DFT results

Formula	Method	Remark	Result
amorphous Ti23Ta22Te55 oxide	r2SCAN+rVV10	a learned potential made the glass; this method failed its lab check; its conductivities tend to be low	Allen–Feldman κ at 100 K 0.321 W/(m·K); Allen–Feldman κ at 150 K 0.428 W/(m·K); Allen–Feldman κ at 200 K 0.505 W/(m·K); Allen–Feldman κ at 250 K 0.561 W/(m·K); Allen–Feldman κ at 400 K 0.656 W/(m·K); Allen–Feldman κ at 500 K 0.686 W/(m·K)
a-La$_{15.7}$Hf$_{13.3}$Zr$_{11.3}$O$_{34.1}$N$_{25.7}$	r2SCAN+rVV10	a learned potential made the glass; this method failed its lab check; its conductivities tend to be low	Allen–Feldman κ at 100 K 0.392 W/(m·K); Allen–Feldman κ at 150 K 0.526 W/(m·K); Allen–Feldman κ at 200 K 0.622 W/(m·K); Allen–Feldman κ at 250 K 0.690 W/(m·K); Allen–Feldman κ at 400 K 0.794 W/(m·K); Allen–Feldman κ at 500 K 0.825 W/(m·K)
a-GeTe (atomic ratio Ge:Te = 34:66)	r2SCAN+rVV10	a learned potential made the glass; this method failed its lab check; its conductivities tend to be low	Allen–Feldman κ at 600 K 0.140 W/(m·K)
amorphous Si88H12 at 2.258 g/cm³	r2SCAN+rVV10	a learned potential made the glass; this method failed its lab check; its conductivities tend to be low	Allen–Feldman κ at 100 K 0.415 W/(m·K); Allen–Feldman κ at 150 K 0.541 W/(m·K); Allen–Feldman κ at 200 K 0.613 W/(m·K); Allen–Feldman κ at 250 K 0.657 W/(m·K); Allen–Feldman κ at 400 K 0.714 W/(m·K); Allen–Feldman κ at 500 K 0.730 W/(m·K)
a-GeSeS (atomic ratio Ge:Se:S = 25:8:67)	r2SCAN+rVV10	a learned potential made the glass; this method failed its lab check; its conductivities tend to be low	Allen–Feldman κ at 100 K 0.136 W/(m·K); Allen–Feldman κ at 150 K 0.151 W/(m·K); Allen–Feldman κ at 200 K 0.159 W/(m·K); Allen–Feldman κ at 250 K 0.163 W/(m·K); Allen–Feldman κ at 400 K 0.169 W/(m·K); Allen–Feldman κ at 500 K 0.171 W/(m·K)
a-La$_{19.4}$Zr$_{14.6}$Ge$_{2.6}$O$_{63.4}$	r2SCAN+rVV10	a learned potential made the glass; this method failed its lab check; its conductivities tend to be low	Allen–Feldman κ at 600 K 0.869 W/(m·K)
a-Zr$_{24.3}$Y$_{10.9}$O$_{64.9}$	r2SCAN+rVV10	a learned potential made the glass; this method failed its lab check; its conductivities tend to be low	Allen–Feldman κ at 600 K 1.16 W/(m·K)
a-Si$_{36.3}$Zr$_{4.5}$O$_{14.2}$N$_{45}$	r2SCAN+rVV10	a learned potential made the glass; this method failed its lab check; its conductivities tend to be low	Allen–Feldman κ at 600 K 1.46 W/(m·K)